When NbRhIrZn [I-4m2] is calculated with DFT-r2SCAN, the EFG tensor eigenvalue Vzz for Nb is -1.17 ×10²¹ V/m², the asymmetry parameter of the electric field gradient at Nb is 0.00, the absolute value of eQV_zz/h at the niobium nucleus is 9.07 MHz, the highest zero-field quadrupole resonance frequency of the Nb nuclei is 1.51 MHz, the EFG tensor eigenvalue Vzz for Rh is 3.06 ×10²¹ V/m² and the asymmetry parameter of the electric field gradient at Rh is 0.00. When Tb3NS3 [Pnma] is calculated with DFT-r2SCAN, the E(VB) − E(VB−1) is 0.00 eV.